CaGeB2O6 (C2/c) | r2SCAN | E_f -2.50 eV atom⁻¹
Zr2N (No. 10) | r2SCAN | E_f -1.33 eV atom⁻¹
Li3YBi2 (P-3m1) | r²SCAN+rVV10 | E_f -0.81 eV atom⁻¹
K4WO4Te (No. 6) | r²SCAN+rVV10 | E_f -2.00 eV atom⁻¹